C11: theory against experiment

Ta (Im-3m)
- lab: 260.23 GPa (cubic, single crystal, 298 K)
- lab: 267 GPa (single crystal, 300 K)
- calculated, GGA-PBE: 265.6 GPa
- calculated, GGA-PBEsol: 288.2 GPa
- calculated, HSE06 hybrid DFT: 268.5 GPa
- calculated, DFT-LDA: 305.2 GPa
- calculated, r2SCAN meta-GGA: 274.2 GPa

face-centered cubic Pb
- lab: 47.6 GPa (single crystal, 298 K)
- calculated, DFT-LDA: 60.35 GPa
- calculated, GGA-PBEsol: 55.71 GPa
- calculated, r2SCAN meta-GGA: 51.5 GPa
- calculated, GGA-PBE: 47.7 GPa
- calculated, LAK: 38.45 GPa

cubic Mg2Si
- lab: 121 GPa (single crystal, 298 K, adiabatic)
- calculated, B3LYP: 124 GPa
- calculated, GGA-PBEsol: 119.2 GPa
- calculated, PBE0: 128 GPa
- calculated, r2SCAN meta-GGA: 128.6 GPa
- calculated, GGA-PBE: 116.7 GPa

TbB6 (Pm-3m)
- lab: 506 GPa (single crystal, 200 K, ultrasonic)
- calculated, r2SCAN meta-GGA: 487 GPa